First-principles data

According to r²SCAN+rVV10, AlBN2 [Pm] (-1.5% biaxial strain in the (100) plane) has a longest N–neighbour distance in the first coordination sphere of 1.589 Å and a strain component in the direction normal to (100) of 0.600 %.
According to r2SCAN meta-GGA, InAl₃N₄ [Amm2] (+1.5% equibiaxial strain in (001)) has a longest N–neighbour distance in the first coordination sphere of 2.119 Å and a strain component in the direction normal to (001) of -1.742 %.